DFT results

Formula  Space group  Method  Formation enthalpy [eV per atom]
SnCaS<sub>2</sub>  Fd-3m  PET-OMat-S+D3(BJ) (machine-learned potential)  -1.41
Pt<sub>8</sub>Rh  I4/mmm  r²SCAN  0.00
IrMnMoGe  F-43m  SevenNet-l3i5 (machine-learned potential)  -0.14
HfSn2S2Se4  Cm  r²SCAN+D3(BJ)  -0.85